Computed values

We ran r2SCAN on the (001) surface plane of CaFe2O4-type BaLa$_{2}$O$_{4}$ (O-terminated, with O and Ba beneath, from the bulk band edges) and found that its electron affinity (EA) is 1.19 eV.